1. potassium iodate (space group R3), N on the O site (site 2 of 4), 1 in 24: PBEsol+SOC total magnetic moment per cell 1 μ_B, maximum site-projected spin moment 0.530 μ_B, largest orbital moment magnitude on any atom 0.004 μ_B
2. MgCd2Zn3O6 (space group Pm), Cu substituting for Cd (site 1 of 2), 1 in 4: TASK total magnetic moment per cell 0.994 μ_B, maximum site-projected spin moment 0.648 μ_B
3. Ti₂HgCl₄ (space group P1̄), S on the Cl site (site 2 of 2), 1 in 16: HISS total magnetic moment per cell 1 μ_B, maximum site-projected spin moment 1.487 μ_B
4. scheelite-type strontium molybdate(VI), vanadium on the Sr site, 1 in 8: BEEF-vdW total magnetic moment per cell 3.001 μ_B, maximum site-projected spin moment 2.570 μ_B
5. Sc₃Ga₂Al₃N₈ (space group P3m1), Fe on the Ga site (site 2 of 2), 1 in 6: r2SCAN+rVV10 total magnetic moment per cell 5 μ_B, maximum site-projected spin moment 3.778 μ_B
6. 2H-barium nickel trioxide (space group P6₃/mmc), Sc on the Ba site, 1 in 6: GGA-PBEsol total magnetic moment per cell 1 μ_B, maximum site-projected spin moment 0.685 μ_B
7. La₃ScO₆ (space group Amm2), Cl on the O site (next to 2 Sc), 1 in 18: r2SCAN+D3(BJ)-ATM total magnetic moment per cell 1 μ_B, maximum site-projected spin moment 0.122 μ_B
8. CsRbMg₂Bi₂ (space group P4mm), neutral Bi monovacancy (site 2 of 2), 48-atom cell: r2SCAN+D4 (remark: doubtful: the moment doesn't fit the electron count, so bands are partly filled on this k-mesh) total magnetic moment per cell 0.500 μ_B, maximum site-projected spin moment 0.029 μ_B
9. Cs4RuO4 (space group I4/m), Br substituting for O, 1 in 16: r2SCAN+D3(BJ)-ATM (remark: not the ground state; doubtful: the moment doesn't fit the electron count, so bands are partly filled on this k-mesh) total magnetic moment per cell 7.788 μ_B, maximum site-projected spin moment 1.253 μ_B
10. GdInO3 (space group P63cm), Ge substituting for In, 1 in 6: r²SCAN (remark: doubtful) total magnetic moment per cell 41.94 μ_B, maximum site-projected spin moment 6.749 μ_B
11. CaAgRhH6 (space group F-43m), Na substituting for Ca, 1 in 8: r2SCAN+rVV10 (remark: doubtful: the moment doesn't fit the electron count, so bands are partly filled on this k-mesh) total magnetic moment per cell 0.786 μ_B, maximum site-projected spin moment 0.041 μ_B
12. Be3CdZn2Te6 (space group P3m1), Br substituting for Te (site 2 of 6), 1 in 24: LDA (remark: doubtful: the moment doesn't fit the electron count, so bands are partly filled on this k-mesh) total magnetic moment per cell 0.503 μ_B, maximum site-projected spin moment 0.031 μ_B
13. Ga₇P₆As (space group R3), neutral Ga monovacancy (site 1 of 3), 28-atom cell: r²SCAN (remark: doubtful: the moment doesn't fit the electron count, so bands are partly filled on this k-mesh) total magnetic moment per cell 2.778 μ_B, maximum site-projected spin moment 0.344 μ_B
14. Sr2OsH6 (space group Fm-3m), neutral Os vacancy, 72-atom cell: GGA-PBEsol total magnetic moment per cell 2 μ_B, maximum site-projected spin moment 0.130 μ_B
15. ZnBi2F8 (space group C2/m), S substituting for F (next to 1 Bi and 1 Zn), 1 in 32: GGA-PBEsol total magnetic moment per cell 1 μ_B, maximum site-projected spin moment 0.593 μ_B
16. CaAsSe₃ (space group P1), C on the As site (site 1 of 2), 1 in 6: DD-r2SCANH total magnetic moment per cell 1 μ_B, maximum site-projected spin moment 0.277 μ_B
17. chalcopyrite magnesium silicon arsenide (space group I4̄2d), Co on the Si site, 1 in 10: PBEsol+SOC total magnetic moment per cell 1.004 μ_B, maximum site-projected spin moment 0.828 μ_B, largest orbital moment magnitude on any atom 0.090 μ_B
18. strontium zirconium trioxide (space group Pnma), Ag on the Sr site, 1 in 8: EV93 total magnetic moment per cell 0.997 μ_B, maximum site-projected spin moment 0.311 μ_B
19. AgIn₅S₄Se₄ (space group P4̄2m), As on the Se site, 1 in 8: LDA (remark: doubtful: the k-mesh, or the interpolation on it, may be too coarse) total magnetic moment per cell 0.259 μ_B, maximum site-projected spin moment 0.094 μ_B
20. YSc₂In₃N₆ (space group Cm), neutral N monovacancy (next to 3 In, 2 Sc and 1 Y), 24-atom cell: WC (remark: doubtful) total magnetic moment per cell 0.002 μ_B, maximum site-projected spin moment 0.000 μ_B
21. Cu₂TeBr₆ (space group R3̄), neutral Cu monovacancy, 36-atom cell: r2SCAN+D3(BJ) total magnetic moment per cell 1 μ_B, maximum site-projected spin moment 0.204 μ_B
22. Ca2PbI6 (space group P-31m), neutral I vacancy, 27-atom cell: LDA total magnetic moment per cell 1 μ_B, maximum site-projected spin moment 0.507 μ_B
23. Ag3MnP2O8 (space group P-1), neutral O interstitial, 42-atom cell: DD-r2SCANH (remark: doubtful: the run may have ended in a false, metastable or unconverged electronic or spin state) total magnetic moment per cell 14 μ_B
24. LuScB₂O₆ (space group R3̄), neutral Sc monovacancy, 40-atom cell: GGA-PBEsol total magnetic moment per cell 2.983 μ_B, maximum site-projected spin moment 0.199 μ_B
25. calcium metastannate (space group R3̄), Gd on the Ca site, 12.5% Gd: r²SCAN (remark: doubtful) total magnetic moment per cell 7.014 μ_B, maximum site-projected spin moment 6.907 μ_B
26. Mn2CoAl (space group F-43m), Sb substituting for Al, 25% Sb: MS-B86bl total magnetic moment per cell 34 μ_B, maximum site-projected spin moment 3.657 μ_B
27. SrFeO₆I (space group P312), S on the I site, 1 in 6: r2SCAN+rVV10 (remark: not the ground state) total magnetic moment per cell 29 μ_B, maximum site-projected spin moment 4.041 μ_B
28. Fe₂Co₂PtNi₃ (space group Pmm2), neutral Fe monovacancy (next to 2 Co, 6 Ni and 4 Pt), 32-atom cell: HSE total magnetic moment per cell 48.36 μ_B, maximum site-projected spin moment 3.537 μ_B
29. hexagonal delafossite ScCuO₂, Re on the Sc site, 12.5% Re: LDA+U total magnetic moment per cell 2 μ_B, maximum site-projected spin moment 1.432 μ_B
30. Cu₂ZnGaTe₄ (space group I4̄2m), Fe on the Zn site, 1 in 4: HSE total magnetic moment per cell 4.352 μ_B, maximum site-projected spin moment 3.678 μ_B
31. CsHPtF₆ (space group C2), neutral native F interstitial, 36-atom cell: GGA-PBEsol total magnetic moment per cell 1 μ_B, maximum site-projected spin moment 0.213 μ_B
32. β-trisilicon tetranitride (space group P6₃/m), Ir on the Si site, 1 in 18: r²SCAN total magnetic moment per cell 1 μ_B, maximum site-projected spin moment 0.386 μ_B